HfCl4 adsorbed on the fluorinated wurtzite ZnO(10-10) surface with a surface F density of 11.9 nm⁻², coverage 0.75 per nm², intact by RPA@PBEsol//r²SCAN+rVV10 (remark: not checked against measurements; the surface is metastable, as it has a lower form; at best metastable, as a reacted form is lower in r2SCAN+rVV10; a bond of the surface opens) -> E_ads (negative for stable adsorption) -1.80 eV
SiH3SiH2SiH2 adspecies on the Si termination of C54 TiSi2(111) by r²SCAN+rVV10//rev-vdW-DF2 (remark: the same calculation in rev-vdW-DF2 missed its lab check) -> formation energy (reference species: SiH4(g), H2(g)) -0.80 eV